{"compound": "TiN(100) after 1.4 per nm² N-to-3 F replacements on the bare surface", "system": "recoil ejection of TiF from the surface, single-trajectory MD, 8.397 eV recoil of the whole TiF group along the outward surface normal, 4 Ti-N and 1 Ti-F bonds to the surface, Ti 1.79 Å below the highest atom, 0.71 nm² cell, 0 K", "method": "r²SCAN molecular dynamics", "rise of the TiF (at 120.68 fs) [Å]": 3.51, "rise of the TiF (at 151.56 fs) [Å]": 4.00}